Computed values

When orthorhombic AuGeLaZn2 [Imm2] is calculated with HSE06, the computed band gap Eg is 0.00 eV.
We ran HSE06 on tetragonal Ge4Ta3TiZr4 [I-42m] and found that its elastic constant C33 is 326.2 GPa, its elastic constant C44 is 94.36 GPa, its Hill-averaged Poisson ratio is 0.276, its longitudinal sound velocity vl (polycrystalline) is 5.341 km/s, its transverse elastic wave velocity in the polycrystal is 2.969 km/s and its Debye temperature ΘD from the average sound velocity is 372.8 K.